{"compound": "SrHBr", "space_group": "P4/nmm, tetragonal", "system": "at T = 300 K", "method": "r²SCAN", "a-axis κph within one 100 nm crystallite [W/m·K]": 3.3, "lattice thermal conductivity along the b axis within a single 100 nm grain [W/m·K]": 3.3, "κL ∥ c (within one 100 nm grain) [W/m·K]": 2.1}
{"compound": "ZnNiY2", "space_group": "P2_1/m, monoclinic", "method": "r²SCAN", "ħω_p [eV]": 3.0, "rms electron speed at EF [×10⁶ m/s]": 0.29, "ħω_ln [meV]": 11, "ħω̄_2 [meV]": 14, "EPC constant λ × second moment of the phonon energy ⟨ω²⟩ [meV²]": 100, "phonon energy at which the cumulative electron-phonon coupling λ(ω) reaches half its total [meV]": 12}